First-principles data

When migration of the fluorine interstitial in Mo3Al in Pm-3n, No. 223 is calculated with r2SCAN+rVV10 on rescaled r2SCAN geometries (remark: not checked against measurements), the migration barrier for 3D diffusion without ZPE correction is 0.41 eV and the migration energy E_m for three-dimensional diffusion including r2SCAN ZPE is 0.39 eV.

When migration of the oxygen interstitial in Au in Fm-3m, No. 225 is calculated with DFT (r2SCAN) (remark: this method missed its lab check on diffusivities), the migration barrier for 3D diffusion without ZPE correction is 0.55 eV and the zero-point-corrected energy barrier to three-dimensional migration is 0.52 eV.

When migration of the oxygen interstitial in Ti in P6_3/mmc, No. 194 is calculated with DFT (r2SCAN) (remark: this method missed its lab check on diffusivities), the migration barrier for 3D diffusion without ZPE correction is 2.25 eV and the zero-point-corrected energy barrier to three-dimensional migration is 2.23 eV.

We ran RPBE on rescaled r2SCAN geometries on O migration by the interstitial mechanism in IrSi in Pnma (remark: not checked against measurements; one hop wasn't confirmed by a DFT saddle, so a barrier may be higher) and found that its migration barrier for 3D diffusion without ZPE correction is 0.99 eV and its migration energy E_m for three-dimensional diffusion including r2SCAN ZPE is 0.94 eV.

When migration of the carbon interstitial in Cu in Fm-3m, No. 225 is calculated with RPBE on rescaled r2SCAN geometries (remark: the same calculation in r2SCAN missed its lab check on diffusivities), the migration barrier for 3D diffusion without ZPE correction is 1.05 eV and the migration energy E_m for three-dimensional diffusion including r2SCAN ZPE is 1.02 eV.

When migration of the helium interstitial in TiSi2 in Fddd, No. 70 is calculated with PBEsol on rescaled r2SCAN geometries (remark: not checked against measurements), the migration barrier for 3D diffusion without ZPE correction is 0.24 eV and the migration energy E_m for three-dimensional diffusion including r2SCAN ZPE is 0.21 eV.

We ran r2SCAN+rVV10 on rescaled r2SCAN geometries on migration of the nitrogen interstitial in Pt in Fm-3m, No. 225 (remark: the same calculation in r2SCAN missed its lab check on diffusivities; run without spin, though r2SCAN would give the crystal moments) and found that its migration barrier for 3D diffusion without ZPE correction is 1.82 eV and its migration energy E_m for three-dimensional diffusion including r2SCAN ZPE is 1.78 eV.

We ran r2SCAN+rVV10 on rescaled r2SCAN geometries on migration of the nitrogen interstitial in V in Im-3m, No. 229 (remark: the same calculation in r2SCAN missed its lab check on diffusivities; run without spin, though r2SCAN would give the crystal moments) and found that its migration barrier for 3D diffusion without ZPE correction is 1.51 eV and its migration energy E_m for three-dimensional diffusion including r2SCAN ZPE is 1.48 eV.

When F migration by the interstitial mechanism in RhAl in Pm-3m is calculated with PBEsol on rescaled r2SCAN geometries (remark: not checked against measurements), the migration barrier for 3D diffusion without ZPE correction is 0.43 eV and the migration energy E_m for three-dimensional diffusion including r2SCAN ZPE is 0.42 eV.

We ran PBEsol on rescaled r2SCAN geometries on F migration by the interstitial mechanism in Ru2Al3 in I4/mmm (remark: not checked against measurements; the barrier differs much at the rougher settings that chose the path) and found that its migration barrier for 3D diffusion without ZPE correction is 2.12 eV and its migration energy E_m for three-dimensional diffusion including r2SCAN ZPE is 2.13 eV.

We ran r2SCAN+rVV10 on rescaled r2SCAN geometries on migration of the boron interstitial in RhSi in Pnma, No. 62 (remark: not checked against measurements) and found that its migration barrier for 3D diffusion without ZPE correction is 1.55 eV and its migration energy E_m for three-dimensional diffusion including r2SCAN ZPE is 1.52 eV.

We ran r2SCAN+rVV10 on rescaled r2SCAN geometries on migration of the phosphorus interstitial in Rh in Fm-3m, No. 225 (remark: not checked against measurements; the small cell strains the saddle, raising its energy) and found that its migration barrier for 3D diffusion without ZPE correction is 2.17 eV and its migration energy E_m for three-dimensional diffusion including r2SCAN ZPE is 2.15 eV.

When migration of the nitrogen interstitial in TiAl in P4/mmm, No. 123 is calculated with RPBE on rescaled r2SCAN geometries (remark: not checked against measurements; run without spin, though r2SCAN would give the crystal moments; reaching this path from the most stable site may cost more), the migration barrier for 3D diffusion without ZPE correction is 2.21 eV and the migration energy E_m for three-dimensional diffusion including r2SCAN ZPE is 2.18 eV.

When H migration by the interstitial mechanism in V2N in P-31m is calculated with PBEsol on rescaled r2SCAN geometries (remark: not checked against measurements; reaching this path from the most stable site may cost more), the migration barrier for 3D diffusion without ZPE correction is 1.32 eV and the migration energy E_m for three-dimensional diffusion including r2SCAN ZPE is 1.38 eV.

When migration of the fluorine interstitial in NiAl in Pm-3m, No. 221 is calculated with DFT (r2SCAN) (remark: not checked against measurements), the migration barrier for 3D diffusion without ZPE correction is 0.35 eV and the zero-point-corrected energy barrier to three-dimensional migration is 0.34 eV.

We ran PBEsol on rescaled r2SCAN geometries on migration of the oxygen interstitial in W in Im-3m, No. 229 (remark: the same calculation in r2SCAN missed its lab check on diffusivities) and found that its migration barrier for 3D diffusion without ZPE correction is 0.15 eV and its migration energy E_m for three-dimensional diffusion including r2SCAN ZPE is 0.12 eV.

When migration of the argon interstitial in Al3Sc in Pm-3m, No. 221 (at rest Ar takes a site of Al and pushes that atom out) is calculated with r2SCAN+rVV10 on rescaled r2SCAN geometries (remark: not checked against measurements; the small cell strains the interstitial, raising its energy), the migration barrier for 3D diffusion without ZPE correction is 1.91 eV and the migration energy E_m for three-dimensional diffusion including r2SCAN ZPE is 1.92 eV.

When migration of the hydrogen interstitial in Ni3Si in Pm-3m, No. 221 is calculated with PBEsol on rescaled r2SCAN geometries (remark: not checked against measurements), the migration barrier for 3D diffusion without ZPE correction is 1.35 eV and the migration energy E_m for three-dimensional diffusion including r2SCAN ZPE is 1.35 eV.

We ran PBEsol on rescaled RPBE geometries on migration of the fluorine interstitial in Ni in Fm-3m, No. 225 (ferromagnetic) (remark: not checked against measurements) and found that its migration barrier for 3D diffusion without ZPE correction is 0.47 eV and its energy barrier to diffusion in 3D with zero-point vibrational energy from RPBE is 0.44 eV.

When migration of the boron interstitial in CoAl in Pm-3m, No. 221 is calculated with PBEsol on rescaled r2SCAN geometries (remark: not checked against measurements; run without spin, though r2SCAN would give the crystal moments), the migration barrier for 3D diffusion without ZPE correction is 0.61 eV and the migration energy E_m for three-dimensional diffusion including r2SCAN ZPE is 0.57 eV.

We ran PBEsol on rescaled r2SCAN geometries on migration of the hydrogen interstitial in Ti2CN in I4_1/amd, No. 141 (remark: not checked against measurements) and found that its migration barrier for 3D diffusion without ZPE correction is 0.42 eV and its migration energy E_m for three-dimensional diffusion including r2SCAN ZPE is 0.35 eV.

We ran DFT (r2SCAN) on migration of the hydrogen interstitial in PtAl2 in Fm-3m, No. 225 (remark: not checked against measurements; the saddle has a very soft mode, so its vibrations are rough) and found that its zero-point-corrected energy barrier to three-dimensional migration is 0.20 eV.

We ran DFT (r2SCAN) on migration of the iodine interstitial in TiN in Fm-3m, No. 225 (at rest I takes a site of N and pushes that atom out) (remark: not checked against measurements; the small cell strains the interstitial, raising its energy; the small cell strains the saddle, raising its energy; a lower path may have been missed) and found that its migration barrier for 3D diffusion without ZPE correction is 3.83 eV and its zero-point-corrected energy barrier to three-dimensional migration is 3.81 eV.

We ran PBEsol on rescaled r2SCAN geometries on Cl migration by the interstitial mechanism in Ru in P63/mmc (remark: not checked against measurements; the small cell strains the interstitial, raising its energy; the small cell strains the saddle, raising its energy) and found that its migration barrier for 3D diffusion without ZPE correction is 0.93 eV and its migration energy E_m for three-dimensional diffusion including r2SCAN ZPE is 0.92 eV.